First-principles data

Task: estimate the RPBE//rev-vdW-DF2 result for the reaction N2H4* + Cl* → NH2NH* + HCl* on Mo(110) precovered with 5.3 Cl per nm² (1.12 nm² cell) (remark: the layer rearranges into a higher form than its reference, and a lower one may exist; the clean surface's value is doubtful).
Answer: energy of the transition state less that on the clean surface, both relative to the gas 0.18 eV

Q: What does rev-vdW-DF2 give for the formation of CHC* and adsorbed atomic carbon from CCHC* on rhodium (111) precovered with O at an areal density of 13.9 at./nm² (A = 1.01 nm²) (remark: this method missed its lab check on clean surfaces' barriers; the saddle has no imaginary mode on a rigid slab; the surface itself rearranges; the layer rearranges into a higher form than its reference, and a lower one may exist; the barrier may be too low, as DFT didn't follow the whole path)?
A: The energy of the transition state less that on the clean surface, both relative to the gas is 4.61 eV.

Q: What does rev-vdW-DF2 give for the reaction Ru(chd)(CO)3* → Ru(CO)3* + chd* on Ru(0001) precovered with 7.5 H per nm² (1.59 nm² cell, chd: 1,3-cyclohexadiene) (remark: this method missed its lab check on clean surfaces' barriers; DFT didn't follow the whole path; the clean surface's value is doubtful)?
A: The energy of the transition state less that on the clean surface, both relative to the gas is 0.38 eV.

Task: estimate the rev-vdW-DF2 result for the reaction Cu(hfac)2* → Cu(hfac)* + hfac* on Al-terminated θ-CuAl2(001) precovered with 2.7 C2H5 per nm² (1.83 nm² cell, hfac: hexafluoroacetylacetonate) (remark: this method missed its lab check on clean surfaces' barriers; the surface itself rearranges; DFT didn't follow the whole path; it binds differently on the clean surface).
Answer: energy of the transition state less that on the clean surface, both relative to the gas 0.41 eV

Q: What does rev-vdW-DF2 give for the reaction Ir(C2H4)* → Ir* + C2H4* on Ir(111) precovered with 3.9 CO per nm² (A = 1.03 nm²) (remark: this method missed its lab check on clean surfaces' barriers; the clean surface was searched harder than the layer; DFT didn't follow the whole path)?
A: The energy of the transition state less that on the clean surface, both relative to the gas is 0.50 eV.

Q: What does rev-vdW-DF2 give for the reaction Si2H6* → SiH3SiH2* + H* on Si-terminated CoSi2(111) precovered with 3.6 CO per nm² (A = 1.12 nm²) (remark: this method missed its lab check on clean surfaces' barriers; the clean surface's value is doubtful; it binds differently on the clean surface)?
A: The energy of the transition state less that on the clean surface, both relative to the gas is 0.70 eV.

Task: estimate the r2SCAN+rVV10//rev-vdW-DF2 result for the reaction HCl* → Cl* + H* on Co/Si-terminated CoSi(100) precovered with 8.5 Cl per nm² (A = 1.17 nm²) (remark: the same calculation in rev-vdW-DF2 missed its lab check on clean surfaces' barriers; the surface itself rearranges; the slab's lower magnetic state isn't used; it binds differently on the clean surface).
Answer: energy of the transition state less that on the clean surface, both relative to the gas 1.02 eV

Task: estimate the r2SCAN+rVV10//rev-vdW-DF2 result for H loss from (CH3)3CN* to form CH3C(CH2)(CH3)N* and H* on the Si-terminated (112) facet of tetragonal-phase MoSi2 already carrying 16.9 Si adatoms per nm² (A = 1.24 nm²) (remark: the same calculation in rev-vdW-DF2 missed its lab check on clean surfaces' barriers; the layer has a lower arrangement that the search missed; the surface itself rearranges; counts from the reactant's rearranged layer).
Answer: energy of the transition state less that on the clean surface, both relative to the gas -0.13 eV